Computed values

We ran AM05 on Pb$_2$SnSSe$_2$ (P$\bar{3}$m1) and found that its lowest optical-branch frequency at the BZ center (negative for an imaginary mode) is 50.29 1/cm.
When Ni$_3$Cu$_7$ (C2/m) ((010) in-plane biaxial strain of +2%) is calculated with r²SCAN, the calculated E$_{gap}$ is 0.00 eV.
When LuWO4 (C2/c) is calculated with r²SCAN, the average volume per atom is 11.8 Å³/atom.
We ran r²SCAN on LaPdPb (P$\bar{6}$m2) (remark: doubtful) and found that its density of states within about 0.2 eV of the Fermi energy is 0.359 states/eV per atom and its average Fermi velocity is 5.742 10⁵ m/s.
When UCoAl$_4$ (P$\bar{6}$2m) (+3% uniaxial deformation along [0001]) is calculated with GGA-PBEsol, the density of states within about 0.4 eV of the Fermi energy is 1.176 states/eV per atom, the spin polarization P close to the Fermi level is 46.46 %, the maximum spin magnetic moment on a single atom is 1.442 μ_B, the total energy per atom referenced to zero strain is 7.432 meV per atom and the uniaxial stress (tension positive) is 4.942 GPa.
When Mo$_4$SiGe (Pmc2$_1$) is calculated with MACE-MPA-0 (machine-learned potential), the average volume per atom is 14.8 Å³/atom.
When SiHBr$_3$ (P6$_3$) (2 GPa) is calculated with GLLB-SC, the calculated lowest direct bandgap is 7.330 eV.
We ran OFR2 on CaAgGa$_3$ (I$\bar{4}$m2) and found that its average volume per atom is 19.3 Å³/atom.
We ran LDA on Sn$_5$PbSe$_8$ (C2/m) and found that its density of states within about 0.4 eV of the Fermi energy is 0.477 states/eV per atom.
When Mg$_2$AgAlTe$_4$ (I$\bar{4}$2m) ((100) in-plane biaxial strain of -1.5%) is calculated with GGA-PBEsol, the calculated E$_{gap}$ is 1.67 eV.
We ran HSE on VMo$_5$Ge$_2$ (P$\bar{4}$m2) and found that its density of states within about 0.2 eV of the Fermi energy is 0.402 states/eV per atom.
We ran MS-PBEl on La$_4$Bi$_3$Te (Pmmm) and found that its density of states within about 0.4 eV of the Fermi energy is 0.346 states/eV per atom.
We ran MVS on Ti$_4$InAs$_3$ (P6$_3$/mmc) and found that its calculated E$_{gap}$ is 0.00 eV.
We ran r²SCAN on Al5P2As2Sb (C2) and found that its longitudinal wave velocity of the polycrystalline aggregate is 6.352 km s⁻¹, its transverse sound velocity v$_t$ of the polycrystalline aggregate is 3.639 km s⁻¹ and its Debye temperature from elastic constants is 423.1 K.
When YSi3 (I4/mmm) is calculated with r²SCAN, the density of states within about 0.4 eV of the Fermi energy is 0.342 states/eV per atom, the VRH shear modulus G is 51.76 GPa, the Hill-averaged Young's modulus is 130.8 GPa, the single-crystal elastic constant C11 is 150.2 GPa, the single-crystal elastic constant C12 is 60.60 GPa and the single-crystal elastic constant C13 is 58.16 GPa.
We ran HSE06+D3(BJ) on sulfur (S) (P4$_1$2$_1$2) (4 GPa) (remark: doubtful) and found that its density of states within about 0.2 eV of the Fermi energy is 0.310 states/eV per atom.
We ran HISS on Cu$_3$CS$_4$ (I$\bar{4}$2m) (-1% uniaxial deformation along [001]) (remark: doubtful: the average over energy may be far from the value at the Fermi level itself, and can even change the other way) and found that its density of states within about 0.2 eV of the Fermi energy is 0.527 states/eV per atom.
We ran LDA on BaMgF4 (Cmcm) and found that its electron band mass is 0.49 m₀.
We ran MACE-MPA-0 (machine-learned potential) on SmCo3B2 (P6/mmm) and found that its enthalpy of formation is -0.42 eV/atom.
We ran GGA-PBEsol on Nb3WCo2Ge3 (Amm2) and found that its magnetic moment is 0.04 Bohr magnetons per atom.
When Pt$_4$PdNi$_7$ (P$\bar{1}$) is calculated with GGA-PBEsol, the average volume per atom is 12.4 Å³/atom.
When MgHg$_2$Pb$_2$Te$_5$ (Imm2) is calculated with SevenNet-0+D3(BJ) (machine-learned potential) (remark: without LO-TO splitting), the maximum zone-center phonon frequency (no LO-TO splitting) is 242 1/cm.
We ran PET-OMAD-S (machine-learned potential) on Sc$_3$Zn$_4$Si$_2$ (P$\bar{6}$2m) and found that its single-crystal elastic constant C44 is 85.99 GPa, its ν$_H$ is 0.230, its longitudinal wave velocity of the polycrystalline aggregate is 5.929 km s⁻¹, its transverse sound velocity v$_t$ of the polycrystalline aggregate is 3.513 km s⁻¹ and its Debye temperature from elastic constants is 458.6 K.
When Mn$_3$Ni (Pm$\bar{3}$n) is calculated with PET-OMat-S (machine-learned potential), the enthalpy of formation is 0.01 eV/atom.
When Al$_6$P$_2$AsSb$_3$ (P3m1) is calculated with AM05 (remark: doubtful: it includes the strain energy of another functional's geometry), the enthalpy of formation is -0.21 eV/atom.
When Sr2AuP (R3m) is calculated with N12, the VRH shear modulus G is 16.32 GPa, the Hill-averaged Young's modulus is 41.80 GPa, the single-crystal elastic constant C11 is 57.83 GPa, the single-crystal elastic constant C12 is 23.56 GPa and the single-crystal elastic constant C13 is 18.53 GPa.
We ran r²SCAN on WRh$_7$ (Fm$\bar{3}$m) and found that its density of states within about 0.2 eV of the Fermi energy is 0.891 states/eV per atom, its VRH shear modulus G is 167.6 GPa, its Hill-averaged Young's modulus is 422.9 GPa, its single-crystal elastic constant C11 is 463.8 GPa, its single-crystal elastic constant C12 is 211.9 GPa and its single-crystal elastic constant C44 is 202.9 GPa.
We ran MACE-MPA-0 (machine-learned potential) on Fe$_7$Mn (Cmmm) and found that its lowest optical-branch frequency at the BZ center (negative for an imaginary mode) is 54.99 1/cm.
We ran MACE-MPA-0+D3(BJ) (machine-learned potential) on ScInTe$_3$ (Cmc2$_1$) and found that its enthalpy of formation is -0.71 eV/atom.
We ran r²SCAN on Tl$_2$HCl (P4/mmm) and found that its average volume per atom is 28.5 Å³/atom.
When NiMgAs (F$\bar{4}$3m) is calculated with HSE, the density of states within about 0.2 eV of the Fermi energy is 0.387 states/eV per atom and the average Fermi velocity is 7.862 10⁵ m/s.
When Sr$_2$CuMn$_3$P$_4$ (P$\bar{4}$m2) is calculated with PET-OMat-S (machine-learned potential) (remark: without LO-TO splitting), the maximum zone-center phonon frequency (no LO-TO splitting) is 333 1/cm.